* CaAl2As2 (R-3m): PBEsol bulk elastic modulus 62 GPa